Simulation summary

r2SCAN+rVV10 run on C7H5Br2NO2 (P-1), -1% uniaxial strain along [010] (remark: doubtful) finished: electron effective mass m* = 5.13 m_0
r2SCAN run on monoclinic CsUO3Br (P21/m), +3% uniaxial strain along [010], other dimensions held (remark: without LO-TO splitting) finished: ω_max(Γ) = 843 cm^-1